Simulation summary

1. In2Ag2Se3S [Pc]: MS1 (remark: doubtful: it includes the strain energy of another functional's geometry) energy relative to the composition-weighted average of AgInS2 and AgInSe2 in their Pna21 forms 1.339 meV per atom